Calculated properties

crystal; symmetry; case; functional; remark; log10 of the vacancy concentration per host atom required to trap 50% of the I at 100 °C; log10 of the vacancy concentration per host atom required to trap 50% of the I at 400 °C; log10 of the vacancy concentration per host atom required to trap 50% of the I at 800 °C
RuSi; Pm-3m; I trapped at a vacancy of Si; r2SCAN; "not checked against measurements; the small cell strains the interstitial, raising its energy"; -82.8; -45.4; -28.0
Ni3Si; #221; bound I–vacancy pair, with the vacancy on the Si site,; r²SCAN+rVV10 on rescaled r²SCAN geometries; "not checked against measurements; the lowest interstitial has a host atom off its site, which may take a high barrier to reach; the whole cell distorts with the interstitial, so it may depend much on the cell's size; the small cell strains the interstitial, raising its energy"; -96.3; -52.8; -32.5
OsAl; #221; bound I–vacancy pair, with the vacancy on the Al site,; r2SCAN; "not checked against measurements; the lowest interstitial has a host atom off its site, which may take a high barrier to reach; the small cell strains the interstitial, raising its energy; the lone vacancy reconstructs, with one Os atom moved from its own site to a site of Al"; -116.8; -64.0; -39.5
Ni; #225; one iodine atom captured by a single vacancy, FM; RPBE; "not checked against measurements; the lowest interstitial has a host atom off its site, which may take a high barrier to reach; in the undisturbed crystal it would dissolve less, bind to vacancies more strongly and perhaps move faster; the small cell strains the interstitial, raising its energy"; -71.8; -39.1; -24.0